Crystal; Symmetry; Case; Functional; Remark; Result
Mg_Mo in MoSi2(112) (tetragonal, Si-terminated, site depth 1.1 Å); -; optimized geometry has Mg off its nominal site; r2SCAN+rVV10 on rescaled rev-vdW-DF2 geometries; the same calculation in rev-vdW-DF2 missed its lab check on pure metals; "E_sub (Mg replacing Mo, solid Mg and Mo as references) 2.64 eV; E_segr from a like site at 5.0 Å depth to this site (negative if exothermic) -0.60 eV"
the gas-phase reaction [CdCl2]2 → 2 CdCl2; -; -; CCSD(T)//PBE0-D3(BJ); not checked against measurements; dissociation enthalpy at 298 K 89.8 kJ mol⁻¹
amorphous In-Ga-Zn oxide (In:Ga:Zn = 3:1:2); -; In atom (bonded to 6 O at 2.13 to 2.27 Å), defect-free, quenched sample 5; LAK on r2SCAN geometries; "such values missed their lab check, which had only other elements; a learned potential made the glass"; quadrupole coupling constant C_Q of ¹¹⁵In -104 MHz
gaseous PCl2(SMe); -; name: dichloro(methanethiolato)phosphine; ωB97M-V without VV10//ωB97X-D3(BJ); not checked against measurements; static isotropic electronic polarizability α_iso 13.1 Å3
antipolar orthorhombic (Pbca) ZrO2 with Gd on 6.25% of the cation sites and compensating vacancies on 1.56% of the O sites; -; clamped to the polar phase's (111) plane at +2% biaxial strain, in its own lowest orientation, one quasi-random Zr30Gd2O63 cell; r2SCAN; not checked against measurements; ΔE vs. polar Pca21 film -1.0 meV per formula unit
PbI2 → PbI + I (gas phase); -; -; PBE0-D3(BJ)//ωB97X-D3(BJ); not checked against measurements; dissociation energy at 0 K 2.36 eV
bare W(110); -; "MoOCl4 adsorbed on a full inhibitor layer of trimethoxy(propyl)silane (bound by Si(nPr)(OMe)3 → SiC5H13O2* + CH2O* + ½ H2; 2.0 per nm²), less one molecule per cell,, 1.48 nm² cell, gas at 10 Pa"; transition-state theory on optB88-vdW//r2SCAN+rVV10; "not checked against measurements; the reference layer relaxed to a lower form; with estimated vibrations"; common logarithm of the fraction of sites occupied by the intact molecule at equilibrium at 400 °C, disregarding reactions 0.0
an extra Sb atom in organosilicate glass (SiCOH) with one methyl group to each Si; -; charge +2, mean over cells' lowest sites; r2SCAN; "this method missed its lab check; the glass is a bond-switching model"; dNN of Sb 2.23 angstrom
HI* + F* → HF* + I* on Rh(111); -; -; harmonic transition-state theory on RPBE//rev-vdW-DF2; no saddle, as the path falls straight to the products; log10 kb (s⁻¹ per site, unit coverages) at 300 °C -4.1
gas-phase ion-pair formation e⁻ + EtCOMe → CH3CH2CO⁺ + CH3⁻ + e⁻; -; parent molecule: 2-butanone; CCSD(T)//ωB97X-D3(BJ); not checked against measurements; thermochemical threshold at 0 K 10.26 eV
free-standing (010) slab of antipolar orthorhombic (Pbca) HfO2 with 4 cation layers; -; Miller indices referred to a 10.0 × 5.2 × 5.0 Å cell, clean surface; r2SCAN+rVV10; "not checked against measurements; it may have no barrier to the lower form; only metastable"; "avg. bond length of surface O (CN = 2) 1.95 angstrom; average Bader charge of surface O_2c -1.21 e; avg. bond length of surface O (CN = 3) 2.08 angstrom; average Bader charge of surface O_3c -1.32 e; avg. bond length of surface O (CN = 4) 2.24 angstrom; average Bader charge of surface O_4c -1.37 e"
amorphous SiO2 with 4.1 OH per nm²; -; "C atom (in C16H41HfN4; bonded to 2 H, N and C; C-N 1.45 Å, C-C 1.52 Å; one of 5 alike) of reacted Hf(NEt2)4 (turned into C16H41HfN4 (with H from the slab, on O)), coverage 0.34 per nm²"; r2SCAN ΔSCF on r2SCAN+rVV10 geometries; "not checked against measurements; one small patch, and a learned potential made the glass; the surface is metastable, as it has a lower form; other products may be lower"; "core-level C 1s binding-energy shift (relative to C bonded to 2 H, N and C in gaseous Hf(NEt2)4) 0.04 eV; initial-state part of the C 1s shift (relative to C bonded to 2 H, N and C in gaseous Hf(NEt2)4) 0.45 eV; final-state (screening) part of the C 1s shift (relative to C bonded to 2 H, N and C in gaseous Hf(NEt2)4) -0.41 eV"
clean Mo(110) surface; -; "reaction [C4H9S]* + Mo(PhEt)2 → [C4H9S]Mo(PhEt)* + PhEt (Mo(PhEt)2 = bis(ethylbenzene)molybdenum) at a full inhibitor layer of butanethiol (bound by BuSH → C4H9S* + ½ H2; 5.9 per nm²), A = 1.54 nm², P = 10 Pa"; transition-state theory on optB88-vdW//r2SCAN+rVV10; "not checked against measurements; from a constrained structure, not a true saddle; its electronic state is in doubt; with estimated vibrations"; log10(k/s⁻¹) from the adsorbed state at 250 °C -63.2
interstitial Rh in amorphous TaB2; -; relaxed from the largest voids, site-averaged; PBEsol on r2SCAN geometries; "the same calculation in r2SCAN missed its lab check; a learned potential made the glass; other atoms move most in some hops; single hops understate the barrier to diffusion"; "lowest barrier for a single hop 1.92 eV; E_sol at the TS of the minimum-barrier hop (vs. bulk Rh) 1.56 eV"
Si; Fd-3m; recoiling Si atom, bonded to 4 Si, 144-atom cell at 0 K, kicked about 3° off [311], 32° from pointing at a bonded neighbour, on a line that passes 1.2 Å from the Si atom 2.0 Å ahead; r2SCAN molecular dynamics; -; "maximum kinetic energy of any atom other than the PKA at a recoil energy of 6.91 eV 2.5 eV; maximum kinetic energy of any atom other than the PKA at a recoil energy of 9.95 eV 3.2 eV; maximum kinetic energy of any atom other than the PKA at a recoil energy of 10.9 eV 3.4 eV; maximum kinetic energy of any atom other than the PKA at a recoil energy of 11.9 eV 3.7 eV; maximum kinetic energy of any atom other than the PKA at a recoil energy of 14.3 eV 4.3 eV; maximum kinetic energy of any atom other than the PKA at a recoil energy of 17.2 eV 4.9 eV"
amorphous Ga-Zn oxide (Ga:Zn = 2:1); -; metal atom (of those within 4 Å) whose 1s level changes most at an O vacancy (charge +2); LAK on r2SCAN geometries; "such values missed their lab check; a learned potential made the glass; some sites include a lasting rearrangement of the glass"; "site-averaged magnitude of the ⁶⁷Zn NMR quadrupolar coupling C_Q (4 such Zn sites) 30.9 MHz; min abs(C_Q) of ⁶⁷Zn over 4 sites where the atom is Zn 24.6 MHz; maximum absolute nuclear quadrupole coupling constant C_Q of zinc-67 among 4 sites where that atom is zinc 47.7 MHz; 1σ spread in the magnitude of C_Q(⁶⁷Zn) across 4 Zn sites 11.3 MHz"